r2SCAN meta-GGA predicts that W2Ta3Ni [Cm] (cell parameters taken from W2Mo3Ni) has a density of states N(E) averaged over approximately EF ± 0.2 eV of 0.791 states/eV per atom.
LAK predicts that Sc2Cr2CSi2 [C2/m] has a density of states N(E) averaged over approximately EF ± 0.2 eV of 0.325 states/eV per atom.
optB86b-vdW predicts that SiMnSe4 [C2/m] (biaxially strained by +0.5% in the (100) plane) has a density of states N(E) averaged over approximately EF ± 0.2 eV of 0.245 states/eV per atom, a spin polarisation of the electronic states near the Fermi level of -14.61 % and a max. atomic spin moment ms of 2.878 Bohr magnetons.
HSE06 hybrid DFT predicts that Pd2CuSn [P4/mmm] (cell parameters taken from Pd2AgSn) has a density of states N(E) averaged over approximately EF ± 0.2 eV of 0.437 states/eV per atom.
SOGGA11 predicts that CoCu4Ag4 [I4/mmm] (remark: not the ground state) has a density of states N(E) averaged over approximately EF ± 0.2 eV of 0.745 states/eV per atom, a spin polarisation of the electronic states near the Fermi level of -60.36 % and a max. atomic spin moment ms of 1.525 Bohr magnetons.
HSE06 hybrid DFT predicts that MoCo3Si5 [P3m1] (cell parameters taken from MoPt3Si5) (remark: doubtful: a control may not isolate what it is meant to, or may not be quite as described) has a density of states N(E) averaged over approximately EF ± 0.2 eV of 0.248 states/eV per atom.
DFT (PBEsol) gives ZrPd2Sb [P6_3/mmc] (cell parameters taken from ZrNi2Sb) a density of states N(E) averaged over approximately EF ± 0.2 eV of 0.536 states/eV per atom, a Voigt–Reuss–Hill shear modulus of 80.51 GPa, a VRH-averaged elastic modulus E of 223.0 GPa, an elastic constant C11 of 463.8 GPa, an elastic constant C12 of 337.7 GPa and an elastic constant C13 of 234.5 GPa.
DFT (PBEsol) gives ScHfP2 [P4/mmm] a density of states N(E) averaged over approximately EF ± 0.2 eV of 0.315 states/eV per atom and a mean magnitude of the group velocity on the Fermi surface of 7.632 10⁵ m/s.